DFT results

Within r2SCAN+D3(BJ)-ATM, the (11-20) face of lithium tantalum niobium oxide (Li2TaNbO6) (R-3, No. 148) (10.3 Å film) is found to have an E_vac − E_VBM of 7.34 eV.
Within DFT (PBEsol), the (110) face of zinc-blende boron nitride (5.1 Å film) is found to have an E_vac − E_VBM of 6.52 eV.
Within PBE+D3(BJ), a 2D sheet of Sb3ScSe2Te4 (Pm, No. 6) (2 layers) (remark: doubtful) is found to have an E_vac − E_VBM of 5.24 eV.
The (100) face of BaBrCl (P4/nmm, No. 129) (12.3 Å film) was studied in DFT (PBE), where its E_vac − E_VBM equals 7.27 eV.
The (100) face of strontium calcium fluoride (SrCa2F6) (I4/mmm, No. 139) (7.8 Å film) was studied in HSE06@PBE, where its E_vac − E_VBM equals 8.53 eV.
Within DFT (PBEsol), the (11-20) surface of In2NAs (R3m) (3.9 Å film) is found to have an E_vac − E_VBM of 5.26 eV.
Within DFT (r2SCAN), the (100) surface of chalcostibite CuSbS2 (Pnma) (15.0 Å film) is found to have an E_vac − E_VBM of 5.10 eV. As measured, CuSbS2 (Pnma) has an ionisation energy of 4.98 eV (surface cleaned in vacuo, no thermal treatment, Sb- and S-rich surface, XPS).
Within PBE+D3, the (11-20) face of As3GaIn4P2 (R3m, No. 160) (8.4 Å film) is found to have an E_vac − E_VBM of 5.03 eV.
The (100) surface of Si3GeSn2 (I-4m2) (6.2 Å film, hydrogen-capped) was studied in PBE0@PBE, where its E_vac − E_VBM equals 5.30 eV.
The (010) face of B4N3P (Cm, No. 8) (5.4 Å film) was studied in DFT-LDA, where its E_vac − E_VBM equals 5.93 eV.
Within PBE0@PBE, the (001) surface of HfO2 (Pbca) (5.1 Å film) is found to have an E_vac − E_VBM of 8.87 eV.
A 2D sheet of 6H-cadmium iodide (P-3m1, No. 164) (2 layers) was studied in DFT-LDA, where its E_vac − E_VBM equals 6.28 eV.
The (10-10) face of wurtzite magnesium telluride (P63mc, No. 186) (15.8 Å film) was studied in SCAN, where its E_vac − E_VBM equals 6.06 eV.
A 2D sheet of MoS2Se2W (Cm, No. 8) (1 layer) was studied in DFT (PBE), where its E_vac − E_VBM equals 5.43 eV.
A 2D sheet of Ge2S5Sc2 (P-3m1, No. 164) (1 layer) was studied in DFT-LDA, where its E_vac − E_VBM equals 6.29 eV.
The (0001) face of hexagonal diamond tin (3.9 Å film, hydrogen-capped) was studied in RPBE, where its E_vac − E_VBM equals 4.87 eV.
A 2D sheet of S2Se4Sn3 (Cm, No. 8) (1 layer) was studied in PBE+D3(BJ) (remark: doubtful), where its E_vac − E_VBM equals 5.95 eV.
The (111) surface of diamond cubic Si (Fd-3m) (15.8 Å film, hydrogen-capped) was studied in TPSS, where its E_vac − E_VBM equals 4.82 eV.
A 2D sheet of Mo2S5Se3W2 (Cm, No. 8) (1 layer) was studied in DFT (PBE) (remark: doubtful), where its E_vac − E_VBM equals 5.39 eV.
The (10-10) surface of wurtzite GaSb (P63mc) (14.9 Å film) was studied in PBE+D3(BJ), where its E_vac − E_VBM equals 4.41 eV. In the lab, GaSb (F-43m) shows an ionisation energy of 4.76 eV.
The (11-20) surface of In3GaN4 (R3m) (6.9 Å film) was studied in DFT (r2SCAN), where its E_vac − E_VBM equals 5.49 eV.
Within DFT (PBE), the (010) face of GeO4Sn (P21/c, No. 14) (9.4 Å film) is found to have an E_vac − E_VBM of 7.97 eV.
Within PBE+D3(BJ), a film with its surfaces parallel to the (10-10) planes of AlAs (aluminum arsenide) (about 14 Å thick, with Sb for the outermost As) is found to have an E_vac − E_VBM of 4.42 eV.
The (010) face of lead zirconium sulfide (PbZrS3) (Pnma, No. 62) (3.7 Å film) was studied in DFT (PBEsol), where its E_vac − E_VBM equals 6.06 eV.